BiF3 [P-3c1], (21-30) surface; r2SCAN; surface energy per unit area 0.5 J m⁻²
KSrBiHfO6 [#216]; r2SCAN; bulk modulus K 154 GPa
NaAlTe3 [P21/c]; r²SCAN+rVV10; bulk modulus K 15 GPa
RuIr2Si2(10-13) [#164]; r2SCAN; vacuum work function 5.0 eV
Cs2ZrO3 [Cmcm]; r2SCAN; total magnetic moment per atom 0.0 μB/atom
olivine LiCoAsO4, neutral missing oxygen atom, μ_O at the O-rich limit; r²SCAN+U; E_form 2.6 eV
SrCd [Pm-3m], no spin; r2SCAN; crystallographic density Dx 5.03 g/cm3; cohesive energy 1.77 eV/atom; total DOS at the Fermi energy 0.688 per eV per atom
Sr2Sc2O5 [Ima2]; r²SCAN+rVV10; formation energy from the elements -3.5 eV/atom